Calculated properties

Compound  Space group  Case  lab value  Theory  Result
cubic Pd3V  Pm-3m  -  -  r2SCAN  density ρ 10.53 g/cm³; energy above the lowest-energy combination of other phases -15 meV atom⁻¹; energy of cohesion 4.52 eV/atom; density of states at the Fermi energy 0.94 per eV per atom
rhombohedral potassium hexafluoroosmate(V)  R-3  -  -  r2SCAN+rVV10  density ρ 5.11 g/cm³; energy above the lowest-energy combination of other phases -159 meV atom⁻¹; energy of cohesion 4.28 eV/atom
hexagonal W2TiC3  P6_3/mmc  -  -  r2SCAN  density ρ 12.14 g/cm³; energy of cohesion 7.57 eV/atom; density of states at the Fermi energy 0.231 per eV per atom
hexagonal Nb3ScO6  P6_322  -  -  r2SCAN  density ρ 5.87 g/cm³; energy of cohesion 6.98 eV/atom
hexagonal AlAu2Ca  P6_3/mmc  -  -  r2SCAN  density ρ 9.04 g/cm³; energy above the lowest-energy combination of other phases 27 meV atom⁻¹; energy of cohesion 3.82 eV/atom; density of states at the Fermi energy 0.37 per eV per atom
orthorhombic distrontium copper trioxide  Immm  -  -  r2SCAN  density ρ 5.48 g/cm³; energy above the lowest-energy combination of other phases -32 meV atom⁻¹; energy of cohesion 4.99 eV/atom
monoclinic NiY2Ge2  C2/m  -  -  r2SCAN  density ρ 6.43 g/cm³; energy above the lowest-energy combination of other phases 10 meV atom⁻¹; energy of cohesion 5.02 eV/atom; density of states at the Fermi energy 0.49 per eV per atom
hexagonal ytterbium digermanide  P6/mmm  -  -  r2SCAN  density ρ 8.18 g/cm³; energy of cohesion 3.74 eV/atom; density of states at the Fermi energy 0.55 per eV per atom
monoclinic Ru2Ca4P  C2  -  -  r2SCAN  density ρ 3.60 g/cm³; energy above the lowest-energy combination of other phases 298 meV atom⁻¹; energy of cohesion 3.66 eV/atom; density of states at the Fermi energy 0.35 per eV per atom
tetragonal Rh2LaTe2  I4/mmm  -  -  r2SCAN  density ρ 8.72 g/cm³; energy of cohesion 4.65 eV/atom; density of states at the Fermi energy 0.45 per eV per atom
MgCd(N3)4  I-4  -  -  r2SCAN  density ρ 0.75 g/cm³; energy above the lowest-energy combination of other phases 438 meV atom⁻¹; energy of cohesion 3.99 eV/atom
tetragonal magnesium diiodide  I-42d  without spin polarization  MgI2 (P-3m1): density = 4.43 g/cm³ (298 K), cohesive energy = 2.519 eV per atom (298 K)  r2SCAN  density ρ 3.58 g/cm³; energy of cohesion 2.59 eV/atom
monoclinic SiSBr2  P2_1/c  -  SiSBr2 (phase not stated): density = 2.945 g/cm³ (orthorhombic, X-ray density)  r2SCAN+D4  density ρ 3.01 g/cm³; energy above the lowest-energy combination of other phases 7 meV atom⁻¹
monoclinic Hf2GeO6  P2/c  -  -  r2SCAN  density ρ 9.13 g/cm³; energy above the lowest-energy combination of other phases 43 meV atom⁻¹; energy of cohesion 6.85 eV/atom
Sr2CdP2  Cmc21  -  -  r2SCAN  density ρ 4.28 g/cm³; energy above the lowest-energy combination of other phases -71 meV atom⁻¹; energy of cohesion 3.38 eV/atom
orthorhombic BaCsBr2Cl  Pnma  without spin polarization  -  PBE  density ρ 3.47 g/cm³; energy of cohesion 3.53 eV/atom